VPt3Se5Te3 [P3m1, No. 156] / r2SCAN+rVV10 / total magnetic moment per atom: 0.1 μB/atom
Ti2CoPtSi2 [R3m, No. 160], at the lattice parameters of Ti2CoNiSi2 / LDA / DOS near EF (about ±0.2 eV): 0.581 states/eV per atom
Cu2ZnY2S5 [Cm] / GGA-PBEsol / volumetric mass density: 4.263 g/cm3 / mean NN distance: 2.345 Å / lattice parameter along the a axis: 18.90 Å / cell length b: 3.997 Å / cell length c: 5.580 Å / β angle of the conventional unit cell: 101.3 degrees
FeRu5Sn6 [C2/m] / HISS / DOS near EF (about ±0.4 eV): 0.277 states/eV per atom / spin polarization near EF: -32.04 % / largest single-site spin moment (m_max): 3.199 μ_B